{"compound": "CrGaO₆Sr₃", "space_group": "R-3c", "method": "PBE+U", "formation enthalpy [eV atom⁻¹]": -2.78}
{"compound": "C₂Co₃Ru₃Sc₂", "space_group": "P-4m2", "method": "revPBE", "formation enthalpy [eV atom⁻¹]": -0.29}
{"compound": "O₈TaW₃", "space_group": "Cmmm", "method": "DFT (PBE)", "formation enthalpy [eV atom⁻¹]": -2.03}
{"compound": "CSi", "space_group": "Imm2", "method": "DFT (PBEsol)", "formation enthalpy [eV atom⁻¹]": 0.33, "measured": "CSi (cubic, beta, F-43m): formation enthalpy = -65.3 kJ/mol (298.15 K)"}
{"compound": "GeNiPtSi", "space_group": "Pm", "method": "PET-OMat-S (machine-learned potential)", "formation enthalpy [eV atom⁻¹]": -0.47}
{"compound": "S₄SnTi", "space_group": "C2/m", "method": "vdW-DF-cx", "remark": "doubtful: it includes the strain energy of another functional's geometry", "formation enthalpy [eV atom⁻¹]": -0.93}
{"compound": "O₄TiW", "space_group": "Cmmm", "method": "vdW-DF-C09", "formation enthalpy [eV atom⁻¹]": -2.72}
{"compound": "TiW₆", "space_group": "Fmmm", "method": "PET-OMAD-S (machine-learned potential)", "formation enthalpy [eV atom⁻¹]": -0.01}